Simulation summary

Crystal	Space group	Case	Functional	Remark	Result
amorphous-phase In2O3	-	In atom (neighbours O at 2.13, 2.13, 2.18, 2.19, 2.20 and 2.29 Å; nearest metal In at 3.08 Å), non-defective cell, melt-quench realization 7	r²SCAN	not checked against measurements; a learned potential made the glass	In 1s binding energy shift in the initial-state approximation, relative to the In mean in the pristine film 0.07 eV
IrCl3 + N2O → IrOCl3 + N2 (O transfer, gas phase)	-	-	PW6B95-D3(BJ)//ωB97X-D3(BJ)	the same calculation in ωB97M-V missed its lab check on activation energies; strong spin-orbit coupling is left out; a far lower saddle may exist	enthalpic barrier at 298 K from infinitely separated reactants along the singlet reaction path 86.6 kJ mol⁻¹
reaction Al(EtCp)(CH3)2* → Al(CH3)2* + (EtCp)* on Al/Ru-terminated RuAl(110)	-	-	r2SCAN+rVV10//rev-vdW-DF2	the same calculation in rev-vdW-DF2 missed its lab check; the slab's lower magnetic state isn't used; further bonds break past the saddle	saddle-point energy with respect to the gaseous reactant -3.32 eV
Th diffusion along the coherent interface of Ir(111) with Ru(0001)	-	domain matching at 1:1 surface unit cells, 0° twist, Ru carrying strains of 0.5% and 0.5%	RPBE	the same calculation in r2SCAN missed its lab check; an idealized interface	Q ∥ [-101] (incl. any defect formation) 2.90 eV; Q ∥ [1-21] (incl. any defect formation) 2.90 eV; activation energy difference relative to bulk diffusion, along the easiest direction 0.04 eV; lowest grain-boundary diffusion activation energy relative to bulk, including the segregation energy 0.06 eV
bare wurtzite ZnO(10-10) surface	-	C atom (in C2H5; bonded to 2 H and C, and to Zn of the surface) of the adsorbed product of the step ZnEt2 → ZnEt* + Et*, adsorbate coverage of 0.75 per nm²	HSE06 ΔSCF on r2SCAN+rVV10 geometries	not checked against measurements; the product may have lower forms	ΔBE(C 1s) relative to C bonded to 2 H, C and Zn in gaseous ZnEt2 -1.30 eV
the reaction Si3H8* → SiH3SiHSiH3* + H* on Si-terminated C54-TiSi2(111) precovered with 4.4 CH3CH(CH3)O per nm²	-	1.36 nm² cell	harmonic transition-state theory on rev-vdW-DF2	this method missed its lab check on clean surfaces' barriers; the surface itself rearranges; the layer rearranges into a lower form than its reference; an adsorbed state may be short-lived; it may split as it lands; the layer has a lower arrangement that the search missed; counts from the reactant's rearranged layer; the top may be too high, as its layer is in a higher form than the reactant's; the search may have missed a lower arrangement of the layer	log10(kf/s⁻¹) at 200 °C -11.4; log10(kf/s⁻¹) at 300 °C -7.8; log10(kf/s⁻¹) at 400 °C -5.2
monoclinic ZrO2	P2_1/c	pair made of a strontium atom occupying a zirconium lattice site and a nitrogen atom occupying an oxygen lattice site (Sr_{Zr}–N_{O}), charge +2, spin 1/2, on the O site with 3 Zr at a mean 2.09 Å, about C1 symmetry, nucleus: Zr with 7 O at 2.01 to 2.35 Å, 3.15 Å from the atom with the most spin	r2SCAN on HSE06 geometries	the isotropic part is numerically unsure by about 3 MHz; the isotropic part lacks core polarization; in a test radical the isotropic part was over 25% off the all-electron value	isotropic ⁹¹Zr HFCC -14.0 MHz
intermediate in the aqueous cleavage of the Si-Cl bond of Si(SiH3)3-Cl (a cluster model of silicon after a halogen's etch) by HF2⁻	-	1 further explicit water, etchant at 1 mol/L, associative path; at this point: adduct	B3LYP-D4/C-PCM	-	Si–Cl(leaving group) distance 2.718 Å; Si-F bond length (entering group) 1.732 Å; angle subtended at the central atom by the added group and the leaving group 180 degrees
gaseous MoO2Cl(NEtMe)	-	name: chloro(ethylmethylamido)dioxomolybdenum	G0W0@ωB97X-D3(BJ)//ωB97X-D3(BJ)	not checked against measurements	ionization energy of occupied level 7, counted from the highest, degenerate levels grouped 13.3 eV; ionization energy of occupied level 8, counted from the highest, degenerate levels grouped 13.5 eV; ionization energy of occupied level 9, counted from the highest, degenerate levels grouped 13.6 eV; ionization energy of occupied level 10, counted from the highest, degenerate levels grouped 14.0 eV; ionization energy of occupied level 11, counted from the highest, degenerate levels grouped 14.4 eV; ionization energy of occupied level 12, counted from the highest, degenerate levels grouped 14.6 eV
scission of surface-bound HCOOH into surface-bound HCO and OH on Ru(0001) predosed with F to 11.8 atoms/nm²	-	supercell area of 1.02 nm²	harmonic transition-state theory on optB88-vdW//rev-vdW-DF2	the same calculation in rev-vdW-DF2 missed its lab check on clean surfaces' barriers; the barrier may be too high, as the path starts above the reactants' lowest state	log10(kf/s⁻¹) at 200 °C -9.6; log10(kf/s⁻¹) at 300 °C -5.8; log10(kf/s⁻¹) at 400 °C -3.1; common logarithm of the rate constant of the back reaction in s⁻¹ per site, at 300 °C and unit coverages 9.3; log10 of the probability of reaction per impinging gas molecule at 300 °C, provided the layer does not block it -11.1
3-atom Fe nucleus on a Mo(110) substrate	-	most stable isomer lying flat on the surface	r2SCAN+rVV10	-	d_min(Fe-Fe) in the cluster 2.52 Å; nearest-neighbour distance to surface Mo 2.40 Å; cluster net charge from Bader analysis -0.12 e; Σm_Hirshfeld over the cluster atoms (spin only) 9.3 μB; adhesion energy relative to the free cluster frozen in its supported geometry (positive = bound) 9.63 eV
TaI5 adsorbed on Al-terminated Al3Ta(110) precovered with 3.6 CH3CH(CH2)CH3 per nm²	-	1.4 nm² cell	r2SCAN+rVV10//rev-vdW-DF2	the same calculation in rev-vdW-DF2 missed its lab check on clean surfaces; the layer rearranges into a higher form than its reference, and a lower one may exist	chemisorption or physisorption energy (negative if bound) -0.66 eV
near-interface O interstitial in the o-Hf0.5Zr0.5O2(100)/a-SiO2 stack	-	4.8 Å from interface 1 in a-SiO2, bonded to 2 Si for q = 0 and to 2 Si for q = -2	HSE	one site in one model; shallow levels aren't counted; the defect moves or rebonds away from this site; its depth differs with its charge	favoured charge state with the Fermi level at the valence band edge of orthorhombic Hf0.5Zr0.5O2 0.00 e; lowest-formation-energy charge state at the CBM of orthorhombic Hf0.5Zr0.5O2 -2 e
elementary step SiHCl3* → SiHCl2* + Cl* on NiSi2(111) (Si termination) with CH2CHCH2 pre-adsorbed at 5.2 per nm²	-	supercell area of 1.15 nm²	harmonic transition-state theory on r2SCAN+rVV10//rev-vdW-DF2	the same calculation in rev-vdW-DF2 missed its lab check on clean surfaces' barriers; the surface itself rearranges; the layer has a lower arrangement that the search missed; the search may have missed a lower arrangement of the layer; the barrier may be too low, as DFT didn't follow the whole path	log10(kf/s⁻¹) at 200 °C -13.6; log10(kf/s⁻¹) at 300 °C -9.0; log10(kf/s⁻¹) at 400 °C -5.8; common logarithm of the rate constant of the back reaction in s⁻¹ per site, at 300 °C and unit coverages -7.5
adsorbate-free Ti(0001) surface	-	ordered monolayer of the carboxylic acid C5H10O2 (R-COOH → RCOO* + ½ H2, R = butyl), areal density 5.39 nm⁻², 2-molecule supercell	r2SCAN+rVV10 on rev-vdW-DF2 geometries	not checked against measurements; r2SCAN+rVV10's magnetism here may be an artefact	bare-surface work function Φ0 4.63 eV
VN	P-6m2	vacancy-assisted beryllium migration, at a V lattice site with a paired V vacancy, rich limits bounded by the pure elements or by spontaneously forming vacancies, no competing compounds included	r²SCAN	this method missed its lab check; a structure wasn't relaxed in its final electronic state; diffusion in real samples may be far faster	Q with thermal equilibrium vacancies (V-rich limit) 6.10 eV; Q with thermal equilibrium vacancies (N-rich limit) 3.39 eV
abstraction Ta(CH3)3Cl2(g) + NH2(g) → Ta(CH2)(CH3)2Cl2(g) + NH3(g)	-	-	transition-state theory with Eckart tunneling on ωB97M-V//ωB97X-D3(BJ)	not checked against measurements	decadic logarithm of the fraction of reactive collisions in the infinite-pressure limit at 100 °C -7.3; decadic logarithm of the fraction of reactive collisions in the infinite-pressure limit at 200 °C -6.7; decadic logarithm of the fraction of reactive collisions in the infinite-pressure limit at 300 °C -6.3; decadic logarithm of the fraction of reactive collisions in the infinite-pressure limit at 400 °C -5.9
B-Nb2O5	C2/c	interstitial Co	r²SCAN	a lower state may be missing	number of unpaired electrons (q = +7) 2; number of unpaired electrons (q = +5) 2; number of unpaired electrons (q = +4) 1; number of unpaired electrons (q = +3) 0.0; number of unpaired electrons (q = +2) 3; number of unpaired electrons (q = +1) 2
NiAl	Pm-3m	in tension along [221], other stresses relaxed	r²SCAN	-	Young's modulus E in the linear elastic regime 268 GPa
the gas-phase ion-pair formation e⁻ + ZnCl(NMe2) → ZnCl⁻ + NMe2⁺ (rearranged) + e⁻	-	-	ωB97M-V//ωB97X-D3(BJ)	not checked against measurements	thermochemical threshold at 0 K 6.42 eV
3C-SiC	F-43m	B on C's site next to interstitial H, 3C polytype, charge +1, spin 1/2, about C2v symmetry, nucleus: Si with 4 C at 1.88 to 1.90 Å, 4.78 Å from the atom with the most spin, mean of 2 alike	HSE	probably depends on the cell's size	local spin population from Voronoi analysis 0.009 electrons; p contribution to the site's PAW-sphere spin magnetisation 0.005 electrons; integrated d spin density inside the atomic PAW sphere 0.004 electrons
slab of Pca2_1 ZrO2(001) in contact on both sides with the Co face of short-circuited CoSi2(001) electrodes	-	8 cation planes thick, fluorite-type CoSi2 strained to fit the film, abrupt single-domain model, polarization counted from cubic fluorite, polarized from bottom to top, with one O moved from the film's outermost layer into the electrode at the top interface, one per 53 Å², neutral cell	LDA on r2SCAN+rVV10 geometries	the same calculation in r2SCAN+rVV10 missed its lab check	energy change on moving that oxygen atom into the electrode 3.25 eV
GaF3(01-12) at its sixfold site	-	reaction Ga(acac)3* → Ga vacancy + Ga(acac)3(g) at a top Ga atom (originally bonded to 6 F), 2.01 nm² cell	HSE06-D3(BJ)//r2SCAN+rVV10	not checked against measurements; a state may be metastable	desorption energy of the etching product 3.25 eV
Zn_Hf near the a-HfO2/a-InGaZnO4 interface	-	layer: amorphous HfO2, distance from interface 2: 1.3 Å, bonded atoms: 6 O	HSE	one site in one model; includes a wider rearrangement of the stack; involves a charge at which the stack's own anions bond to each other; this method missed its lab check; includes rebonding	configuration coordinate displacement ΔQ for the +2/0 transition 9.3 amu^½ Å